1. A15 V3Au (space group Pm-3n): r2SCAN (remark: In frozen waves, with the same functional and other k-points, the mode nearest to the one at 182 cm⁻¹ lies at 195, so that frequency is doubtful) dν/dP of the highest-wavenumber mode 2.6 cm-1/GPa, −d ln ω_max/d ln V 1.48, minimum mode Grüneisen parameter for frequencies at or above 50 cm-1 1.3, B 159 GPa
2. BiMg2CrO6 (space group Cmcm): r²SCAN+U dν/dP of the highest-wavenumber mode 4.0 cm-1/GPa, −d ln ω_max/d ln V 0.35, minimum mode Grüneisen parameter for frequencies at or above 50 cm-1 -13.9, B 84 GPa
3. CuNiF6 (space group R-3): r²SCAN+U dν/dP of the highest-wavenumber mode 2.7 cm-1/GPa, −d ln ω_max/d ln V 0.19, minimum mode Grüneisen parameter for frequencies at or above 50 cm-1 -0.01, B 41 GPa
4. CuCdAlTe3 (space group Cm): r²SCAN+rVV10 dν/dP of the highest-wavenumber mode 7.3 cm-1/GPa, −d ln ω_max/d ln V 1.16, minimum mode Grüneisen parameter for frequencies at or above 50 cm-1 -1.2, B 52 GPa
5. Ta3W (space group P4/mmm): r2SCAN dν/dP of the highest-wavenumber mode 1.5 cm-1/GPa, −d ln ω_max/d ln V 1.82, minimum mode Grüneisen parameter for frequencies at or above 50 cm-1 1.1, B 227 GPa
6. CdV2O6 (space group C2/m): r2SCAN dν/dP of the highest-wavenumber mode -7.7 cm-1/GPa, −d ln ω_max/d ln V -0.16, B 21 GPa
7. NdNi2Ge2 (space group I4/mmm): r2SCAN dν/dP of the highest-wavenumber mode 3.4 cm-1/GPa, −d ln ω_max/d ln V 1.67, minimum mode Grüneisen parameter for frequencies at or above 50 cm-1 1.51, B 122 GPa
8. Ca2Pt3Al9 (space group Cmcm): r2SCAN dν/dP of the highest-wavenumber mode 5.2 cm-1/GPa, −d ln ω_max/d ln V 1.48, minimum mode Grüneisen parameter for frequencies at or above 50 cm-1 0.97, B 116 GPa